Computed values

| Compound | Space group | Functional | Remark | Enthalpy of mixing ΔH_mix from the P3m1 end members In3GaSe4 and In3AlSe4 [meV per atom] |
|---|---|---|---|---|
| Ga2AlIn9Se12 | P31m | rev-vdW-DF2 | doubtful: it includes the strain energy of another functional's geometry | -1.382 |